r²SCAN+rVV10 run on Sr2CuO2I2 (space group I4/mmm, No. 139) finished: first-order pressure coefficient of the electronic gap = 7.3 meV/GPa, calculated change in band gap per unit volumetric strain = -0.20 eV, calculated direct band gap deformation potential ∂Eg,dir/∂ln V = -2.03 eV, logarithmic volume derivative of the magnetic moment = 0.04, bulk modulus (K) = 27.7 GPa
r²SCAN+U+rVV10 run on KAgCoBr4 (space group I-4, No. 82) finished: average spin moment ms per Co site including the moments it induces = 3 Bohr magnetons
r2SCAN meta-GGA run on Sr2Pt6GeAs (space group C2/m, No. 12) finished: ħω_p (intraband, unscreened) = 3.54 eV, minimum unscreened ħω_p over polarizations = 2.94 eV, energy of the lowest plasmon mode = 11.33 eV, −ε1/ε2 at 633 nm = 0.00, solar absorptivity of the opaque material = 44 %, T_vis of a 10 nm film = 25 %
r2SCAN meta-GGA run on SrAuSn2 (space group P21/m, No. 11) finished: Drude plasma frequency = 4.05 eV, rms band velocity at the Fermi level = 7.57 ×10⁵ m/s, resistivity–mean free path product (ρλ) = 23.9 ×10⁻¹⁶ Ω m², ωp,min = 2.27 eV, maximum plasma frequency = 4.94 eV, product of resistivity and electron mean free path along the most favourable axis = 17.0 ×10⁻¹⁶ Ω m²